We ran RPA+ on r²SCAN's orbitals on K migration by the vacancy mechanism in KBr (rock-salt, charge -1) and found that its migration energy for a single jump over the shortest distance (4.67 Å) is 0.68 eV.
When a random solid solution of Ti0.5Hf0.5B2 (P6/mmm) is calculated with DFT (r2SCAN), the average nearest-neighbor distance d(Ti–B) is 2.44 Å and the average nearest-neighbor distance d(Hf–B) is 2.46 Å.
We ran hybrid DFT (HSE06) on a tetragonal YCu2O4(101) slab (I41/a) (O termination above O and 3 Cu, from the bulk band edges) and found that its IP is 8.62 eV.
When a N-on-Zn antisite defect (NZn) in orthorhombic Zn2TaN3 (Cmc21) is calculated with r²SCAN with HSE06 band edges, the ZPL (h⁺ capture at q = 0) is 1.83 eV, the Franck-Condon shift d_FC for capture of a hole by a center of charge 0 is 0.79 eV, the average phonon energy ⟨ħω⟩ for hole trapping at a defect of charge 0 is 69 meV, the classical hole capture barrier from the configuration coordinate diagram (initial charge 0) is 0.35 eV, the PL band maximum ħω_max for radiative capture of a VBM hole in charge state 0 is 1.04 eV and the PL FWHM (300 K, hole capture, initial charge 0) is 0.59 eV.
When a neutral Nb vacancy (VNb) in tetragonal Sr2Nb5O9 (P4/mmm) (site 2h at 0.5 0.5 0.34, Nb-rich) is calculated with DFT (r2SCAN), the formation energy before geometry optimization is 4.17 eV and the change in total magnetization is 0.0 Bohr magnetons.
We ran DD-RSH-CAM on Mn replacing Cu (MnCu) in cuprite cuprous oxide (remark: further charges may be stable) and found that its ZPL (h⁺ capture at q = 0) is 2.17 eV, its Franck-Condon shift d_FC for capture of a hole by a center of charge 0 is 0.08 eV, its PL band maximum ħω_max for radiative capture of a VBM hole in charge state 0 is 2.09 eV and its PL FWHM (300 K, hole capture, initial charge 0) is 0.15 eV.
We ran r²SCAN+U+rVV10 on the (110) facet of rokühnite (FeCl2·2H2O) (H termination above ClO, from the bulk band edges) and found that its E_vac − E_CBM is 2.61 eV.
We ran DFT (r2SCAN) on a tetragonal Pd3As(101) slab (I-4) (Pd termination above Pd and PdAs and, on the other side, As termination above Pd) and found that its average surface formation energy is 1.30 J/m2 and its mean tensile surface stress averaged over in-plane directions is 1.6 N/m.
When an orthorhombic Ba2Si5N8(100) slab (Pmn21) (a half layer of Si2N4 termination above Ba2Si3N4, from the bulk band edges) is calculated with hybrid DFT (HSE06), the E_vac − E_CBM is 1.61 eV.
When Mg on In's site in chalcopyrite AgInSe2 (I-42d) is calculated with hybrid DFT (HSE06), the charge-state transition level (0/-) referenced to the VBM is 0.05 eV and the charge-state transition level (0/-) under the CBM is 0.88 eV.
We ran DFT (r2SCAN) on a tetragonal CaAl4(112) slab (I4/mmm) (Al termination above CaAl2) and found that its γ_surf is 0.74 J/m2.
We ran DFT (r2SCAN) on a tetragonal Sr3AlO4F(100) slab (I4/mcm) (Sr termination above 2 O, from the bulk band edges) and found that its E_vac − E_CBM is -0.83 eV.
When the (010) surface of K4P2S6·4H2O (P21/c) (ending in K over KS) is calculated with DFT (r2SCAN), the offset of occupied surface levels above the VB edge is 0.19 eV and the tensile surface stress τ averaged over in-plane directions is 0.1 N/m.
We ran DFT (r2SCAN) on a tetragonal CrCoPt2(111) slab (P4/mmm) (CrCoPt2 termination above CrCoPt2) and found that its γ_surf is 1.86 J/m2.
When Y on Ba's site in rock-salt BaTe (Fm-3m) (in the growth that favours it most) is calculated with r²SCAN+rVV10 with HSE06 band edges, the E_form at the VBM (q = +1) is -1.73 eV and the E_form at the VBM (q = 0) is 0.53 eV.
We ran r²SCAN+rVV10 with HSE06 band edges on Mn on B's site in h-BN (P63/mmc) and found that its 300 K emission peak width (FWHM) for capture of a CBM electron by the +1 charge state is 0.60 eV.
When a single Sc ↔ Ta site swap in double perovskite Ba2ScTaO6 (charge: 0) is calculated with DFT (r2SCAN), the energy required to interchange two atoms on nearby lattice sites is 0.94 eV.
We ran hybrid DFT (HSE06) on an orthorhombic Ca3AlP3(101) slab (Pnma) (Ca (out of CaP) termination above P (out of CaP) and Ca, from the bulk band edges) and found that its E_vac − E_CBM is 1.75 eV.
We ran hybrid DFT (HSE06) on a Zn vacancy (VZn) in orthorhombic MgZn3O4 (Pmn21) (site 2a at 0 0.83 0.5) and found that its charge-state transition level (2+/-) referenced to the VBM is 0.76 eV, its charge-state transition level (2+/-) under the CBM is 2.44 eV, its charge-state transition level (-/2-) referenced to the VBM is 1.48 eV and its charge-state transition level (-/2-) under the CBM is 1.72 eV.
We ran r²SCAN with HSE06 band edges on Li replacing Mg (LiMg) in rocksaline MgMoN2 (in the growth that favours it most) (remark: Its formation energy is below zero at every Fermi level, so either the crystal takes up this defect in bulk, or a competing phase that would limit it isn't listed) and found that its E_form at the VBM (q = 0) is -0.38 eV and its E_form at the VBM (q = -1) is -0.36 eV.
We ran hybrid DFT (HSE06) on a monoclinic Al2Te5(10-1) slab (C2/m) (a half layer of Te termination above Te and Te, from the bulk band edges) and found that its E_vac − E_CBM is 3.63 eV.
When a tetragonal Sc4In3Al(100) slab (P4/mmm) (a half layer of Sc termination above In3Al) is calculated with DFT (r2SCAN), the average surface formation energy is 1.43 J/m2 and the mean tensile surface stress averaged over in-plane directions is 0.5 N/m.
When Na on Ag's site in orthorhombic Ag2SO4 (Fddd) (in the growth that favours it most) is calculated with r²SCAN with HSE06 band edges, the formation energy with the Fermi level at midgap is 0.17 eV.
When Al replacing Mg (AlMg) in anti-bixbyite magnesium phosphide is calculated with hybrid DFT (HSE06), the charge-state transition level (+/0) referenced to the VBM is 2.20 eV and the charge-state transition level (+/0) under the CBM is 0.04 eV.